Calculated properties

PBE gives rock salt indium monotelluride ((001)-plane biaxial strain: -1%) a D(E) averaged from about 0.2 eV below to about 0.2 eV above EF of 0.489 states/eV per atom, an E_strain of 1.464 meV/atom and an average in-plane stress (tensile positive) of -0.734 GPa.